Simulation summary

crystal & functional & remark & log10 of the reaction probability per collision (100 °C, high-pressure limit) & log10 of the reaction probability per collision (200 °C, high-pressure limit) & log10 of the reaction probability per collision (300 °C, high-pressure limit) & log10 of the reaction probability per collision (400 °C, high-pressure limit) \\
\hline
exchange reaction TaCl5(g) + SiH2Cl2(g) → TaHCl4(g) + SiHCl3(g) & transition-state theory with Eckart tunneling on ωB97M-V//ωB97X-D3(BJ) & not checked against measurements & -15.3 & -13.2 & -11.9 & -10.9 \\